Computed values

ordered Ag2Se0.25Te0.75 [P1], neutral silver monovacancy (VAg) (next to 3 Ag and 3 Te), 24-atom simulation cell, with respect to the elemental phases by GGA-PBEsol -> E_form 0.3 eV
VCrIr6 [P-6m2], neutral iridium monovacancy (v_{Ir}) (site 1 of 2), 24-atom simulation cell, with respect to the elemental phases by HSE (remark: doubtful: it includes the strain energy of another functional's geometry) -> E_form 3.1 eV
ScTi3 [Pmmn], neutral scandium-on-titanium antisite (ScTi) (site 1 of 2), supercell of 32 atoms, under titanium-rich conditions by vdW-DF (remark: doubtful: it includes the strain energy of another functional's geometry) -> E_form 0.1 eV
La2ZnGe [Fm-3m], neutral zinc-on-lanthanum antisite (ZnLa), 32-atom simulation cell, with respect to the elemental phases by r²SCAN+D3(BJ) -> E_form 1.4 eV
ordered Sn0.25Ge0.75S0.5Se0.5 [R3m], neutral tin-on-germanium antisite (SnGe) (site 3 of 3), 32-atom simulation cell, with respect to the elemental phases by PET-MAD-S 1.6 (machine-learned potential) (remark: doubtful: it relaxed to a cell whose proportions differ from the given one's by over 8%) -> E_form -0.4 eV
Au4CuGa2 [Pbam], neutral Au vacancy (13-fold site), 28-atom cell, from the pure elements by PET-OMAD-S (machine-learned potential) -> E_form 0.5 eV
ordered Hg0.125Zn0.875Se0.125Te0.875 [Pm], neutral zinc monovacancy (VZn) (site 7 of 7), 32-atom simulation cell, with respect to the elemental phases by GGA-PBEsol (remark: doubtful) -> E_form 1.8 eV
Nb6PtAl [Pm-3], neutral niobium-on-aluminum antisite (NbAl), 32-atom simulation cell, with respect to the elemental phases by r²SCAN+SOC (remark: doubtful: it includes the strain energy of another functional's geometry) -> E_form 0.8 eV
tungsten tetraboride [P63/mmc], neutral tungsten monovacancy (VW), supercell of 40 atoms, under tungsten-rich conditions by SevenNet-0 (machine-learned potential) -> E_form 3.6 eV
HfPtSe2Te2 [P-3m1], neutral selenium-on-hafnium antisite (SeHf), 24-atom simulation cell, with respect to the elemental phases by OFR2 (remark: doubtful: it includes the strain energy of another functional's geometry) -> E_form 3.8 eV
ordered TiNb4Ge1.5Si1.5 [P1], neutral hydrogen in an interstitial position (H_{i}), 32-atom simulation cell, with respect to the elemental phases by HSE (remark: doubtful: it includes the strain energy of another functional's geometry) -> E_form -0.4 eV
Zr5TiN6 [C2/m], neutral zirconium monovacancy (VZr) (site 3 of 3), 36-atom simulation cell, with respect to the elemental phases by r²SCAN (remark: doubtful) -> E_form 2.7 eV
tungstenite (tungsten disulphide) [P63/mmc], neutral tungsten monovacancy (VW), supercell of 24 atoms, under tungsten-rich conditions by r²SCAN+D3(BJ) -> E_form 6.6 eV
ordered Ge0.0625Si0.9375 [Pmm2], neutral silicon monovacancy (VSi) (site 8 of 11), supercell of 32 atoms, under silicon-rich conditions by HSE (remark: doubtful: it includes the strain energy of another functional's geometry) -> E_form 4.3 eV
Au3TaSe4 [P-43m], neutral tantalum monovacancy (VTa), 32-atom simulation cell, with respect to the elemental phases by PET-OMat-S (machine-learned potential) -> E_form 4.1 eV
Hf2Mn3Ge [R-3m], neutral hafnium monovacancy (VHf), 24-atom simulation cell, with respect to the elemental phases by SevenNet-l3i5 (machine-learned potential) -> E_form 2.5 eV
Sc3As2Te [I4/mmm], neutral Sc interstitial, 30-atom cell, from the pure elements by r²SCAN -> E_form 3.7 eV
Sr2Ga3 [Cmcm], neutral gallium monovacancy (VGa) (site 2 of 3), supercell of 50 atoms, under strontium-rich conditions by r²SCAN+SOC (remark: doubtful: it includes the strain energy of another functional's geometry) -> E_form 0.8 eV
LiZnCl3, neutral lithium monovacancy (VLi) in a sheet, 40-atom simulation cell, with respect to the elemental phases by HSE (remark: doubtful: it includes the strain energy of another functional's geometry) -> E_form 5.6 eV
Mo4S7Te [P3m1], neutral Mo vacancy (site 4 of 4), 36-atom cell, from the pure elements by rVV10 -> E_form 3.2 eV
Pt2SnSb3 [Pm], neutral platinum monovacancy (VPt) (next to 5 Sb and 1 Sn), 24-atom simulation cell, with respect to the elemental phases by r²SCAN -> E_form 3.3 eV
ScZrSnC [P-6m2], neutral zirconium-on-scandium antisite (ZrSc), 32-atom simulation cell, with respect to the elemental phases by r²SCAN -> E_form -0.3 eV
Y2IrPt3Al4 [P-4m2], neutral yttrium monovacancy (VY), 40-atom simulation cell, with respect to the elemental phases by PET-OMAD-S (machine-learned potential) -> E_form 3.8 eV
SnZrCl6 [R-3], neutral tin-on-zirconium antisite (SnZr), 32-atom simulation cell, with respect to the elemental phases by r²SCAN (remark: doubtful: it includes the strain energy of another functional's geometry) -> E_form 5.0 eV